Simulation summary

| compound | symmetry | system | method | surface energy per unit area [J m-2] |
|---|---|---|---|---|
| NaIn8 | I4/mmm | (100) surface | DFT-r2SCAN | 0.37 |
| NaAu3O4 | C2/m | (10-1) facet | DFT-r2SCAN | 0.16 |
| nickeline (NiAs) | P63/mmc | (10-11) surface, no spin | DFT-r2SCAN | 0.89 |
| Mn2Co3Si | P63/mmc | (10-10) facet | DFT-r2SCAN | 2.29 |
| A15 Mo3Ge | - | (321) facet | DFT-r2SCAN | 2.66 |
| YSb3S6 | P21/m | (10-2) surface | r²SCAN+rVV10 | 0.30 |
| Ga4SnSb2Se | I-42m | (101) facet | r²SCAN+rVV10 | 0.72 |
| Ti2MnFe3 | P63/mmc | (0001) surface | DFT-r2SCAN | 2.36 |
| Zr2Ni3Ga5 | Cmc21 | (132) surface, no spin | DFT-r2SCAN | 1.59 |
| EuSnI4 | P2/m | (10-1) surface | DFT-r2SCAN | 0.10 |
| Ba2PI | R-3m | (10-14) facet | DFT-r2SCAN | 0.32 |
| CaPd3P2 | C2/m | (311) facet | DFT-r2SCAN | 0.99 |